DFT results

Compound; Symmetry; System; Method; Remark; Result; experimental value
PbGe3O8; Cmmm; -; DFT-r2SCAN; -; "density 7.332 g cm⁻³; average nearest-neighbor distance 1.916 Å; a 6.361 Å; b-axis length 6.517 Å; c 6.044 Å; average distance from the Pb site to its 6 nearest neighbors 2.115 Å"; -
K2Ca2IBr5; P1; -; DFT-PBEsol; -; "shear sound speed (polycrystalline) 1.290 km s⁻¹; Debye characteristic temperature from elastic data 130.2 K"; -
strontium fluorosilicate; R-3; -; DFT-r2SCAN; -; "density 2.769 g cm⁻³; average nearest-neighbor distance 1.781 Å; a 5.797 Å; c 14.20 Å; average distance from the Si site to its 6 nearest neighbors 1.692 Å"; -
Sc2ZnSb; Amm2; on the lattice of Y2ZnSb; DFT-PBEsol; -; "electron-phonon interaction constant lambda 0.384; electronic mean free path ℓ at 300 K 3.480 nm"; -
Eu2O2Se; P-3m1; -3% [11-20] uniaxial strain, lateral dimensions fixed; DFT-r2SCAN; -; lowest q = 0 optical phonon frequency ν_opt (minus sign if imaginary) 100.3 cm⁻¹; -
hcp rhodium metal; -; pressurized to 12 GPa; MN15-L; doubtful; mean carrier speed at the Fermi energy 4.130 10⁵ m/s; -
SiGeO4; P1; at 6 GPa; DFT-HSE06; without LO-TO splitting; highest-frequency Γ mode without LO–TO splitting 1134 cm⁻¹; -
Mg3S2Se; Cc; -; SCAN+rVV10; -; V/N 23.4 A^3/atom; -
Ga3YN4; R3m; -; r²SCAN+D3(BJ)-ATM; -; computed Eg^dir 1.876 eV; -
Ra2YMoO6 (radium yttrium molybdenum oxide); Fm-3m; -; DFT-PBEsol; -; enthalpy of formation -2.84 eV per atom; -
Ta2VSiC4; P3m1; -; DFT-HSE06; -; bulk modulus B 221 GPa; -
Cr5Al intermetallic; P4/mmm; -; DFT (LDA); -; magnetic moment per atom 0.00 μ_B/atom; -
GeSi9C2; Pmm2; +1.6% uniaxial strain along [100]; DFT-HSE06; -; "ΔE vs. the undeformed cell 2.673 meV per atom; uniaxial stress (tension positive) 3.155 GPa"; -
ordered SrSe0.5Te0.5; P4/mmm; -; DFT (LDA); -; computed Eg^dir 1.626 eV; -
Y3CuAl3Ge2 (yttrium copper aluminum germanide); P-62m; -; AM05; -; V/N 19.1 A^3/atom; -
TaMoW2; Fm-3m; -; DFT-r2SCAN; -; "N(E) within ~0.2 eV of EF 0.389 states/eV per atom; polycrystalline shear modulus in the Voigt-Reuss-Hill approximation 119.1 GPa; Hill-averaged Young's modulus 312.9 GPa; C11 472.4 GPa; C12 182.5 GPa; C44 104.5 GPa"; -
AIS; Pmn2_1; -; DFT-PBEsol; -; lowest q = 0 optical phonon frequency ν_opt (minus sign if imaginary) 24.91 cm⁻¹; -
La2P (lanthanum phosphide); I4_1/amd; -; DFT-r2SCAN; -; V/N 34.2 A^3/atom; -
Ba2AlBiO6; Fm-3m; -; MACE-MPA-0+D3(BJ) (machine-learned potential); -; V/N 13.8 A^3/atom; -
AlB2-type vanadium diboride; -; under +1.5% shear between [0001] and [1-100]; HLE17; -; "N(E) within ~0.2 eV of EF 0.429 states/eV per atom; mean carrier speed at the Fermi energy 4.308 10⁵ m/s"; -
rock-salt zirconium mononitride; -; -2.4% biaxial strain parallel to (111), zero out-of-plane strain; DFT-r2SCAN; without LO-TO splitting; highest-frequency Γ mode without LO–TO splitting 535 cm⁻¹; -
In2Al5As4P3; R3m; ε_biax = -0.5% in the (0001) plane; PET-OMAD-S (machine-learned potential); -; "ΔE vs. the undeformed cell 0.511 meV per atom; average in-plane normal stress (+ tensile, − compressive) -0.721 GPa"; -
α-AgGaO2; R-3m; -; DFT (LDA); -; computed Eg 0.78 eV; band gap = 2.4 eV (α)
Sc4YAlN6 (scandium yttrium aluminum nitride); Amm2; -; DFT-HSE06; -; computed Eg^dir 1.351 eV; -
palmierite-type strontium orthovanadate; -; ε_biax = -3.6% in the (0001) plane; PET-OMAD-S+D3(BJ) (machine-learned potential); -; "ΔE vs. the undeformed cell 17.07 meV per atom; average in-plane normal stress (+ tensile, − compressive) -6.042 GPa"; -
AgAlSnS4; I-4; on the lattice of AgAlSnSe4; PBEsol+D3(BJ); -; computed Eg 1.49 eV; -
LaYV2O8; I-4m2; -; r²SCAN+D3(BJ); doubtful; hole effective mass (harmonic mean over directions) 1.565 m0; -
VRuAuZn; F-43m; -; DFT-r2SCAN; -; magnetic moment per atom 0.49 μ_B/atom; -
Cd4Zn2Se5Te; P3m1; -; r²SCAN+SOC; doubtful: it includes the strain energy of another functional's geometry; enthalpy of formation -0.70 eV per atom; -
LuSeF; Cmcm; -; DFT-r2SCAN; -; V/N 20.5 A^3/atom; -
TaIrGe (tantalum iridium germanide); F-43m; ε_biax = +0.8% in the (110) plane; DFT-PBEsol; -; V/N 17.8 A^3/atom; -
TaRhCoCu intermetallic; F-43m; -; PET-OMat-S (machine-learned potential); -; enthalpy of formation -0.25 eV per atom; -